First-principles data

According to BEEF-vdW, Tl2LiAgI2Cl2 (space group Pmm2, No. 25) has a volume per atom of 34.6 Å³/atom.
At the DFT (PBEsol) level, ZnSnPSb (space group I2_12_12_1, No. 24) shows a theoretical electronic gap between occupied and empty levels of 0.000 eV.
At the optB88-vdW level, a (11-20)-oriented GeSi8C surface (space group R3m, No. 160) (3.7 Å thick layer) shows a theoretical Eg of 0.66 eV.
At the r2SCAN meta-GGA level, a neutral nitrogen monovacancy (site 3 of 3) in Ga4N3As (space group Pm, No. 6) (32-site supercell) shows a mean outward relaxation of the nearest neighbours around the defect of 0.002 angstrom and a max. displacement of host atoms of 0.580 angstrom.
According to r2SCAN meta-GGA, YAu3Ga2 (space group C2/m, No. 12) has an E_f of -0.59 eV atom⁻¹.
At the r2SCAN+D3(BJ) level, VTe5 (space group Cmcm, No. 63) shows a total magnetic moment per atom of 0.17 μB per atom.
According to r2SCAN meta-GGA, Sc4Cu3AuGa4 (space group Pm, No. 6) has an average DOS within approximately ±0.4 eV of the Fermi level of 0.488 states/eV per atom and an E_mix (ref. ScCuGa and ScAuGa, both Pnma) of 5.366 meV atom⁻¹.
At the PBEsol+DMFT level, VCo (space group Pm-3m, No. 221) shows a highest long-lived on-site d-electron moment in the paramagnetic (PM) phase of 0.822 μ_B, a largest instantaneous d-shell magnetic moment of 1.988 μ_B and an effective mass enhancement of 2.232.